DFT (r2SCAN) predicts that La2AuGa7 (space group P-4m2) has a lattice constant a of 4.405 Å and a lattice constant c of 10.49 Å.
DFT (PBEsol) predicts that fluorine-site selenium (SeF) in a sheet of uranyl fluoride (UO2F2) (1-in-14 replacement) has a lattice constant a of 4.215 Å, a height between the outermost atoms of 3.884 Å, a mean distance from the doped site to its 6 nearest neighbours of 2.860 Å and a change in area per atom of 1.138 %.